First-principles data

We ran PBE0 on rhombohedral InGa<sub>2</sub>Al<sub>2</sub>P<sub>5</sub> in No. 160 and found that its calculated smallest direct gap is 2.878 eV.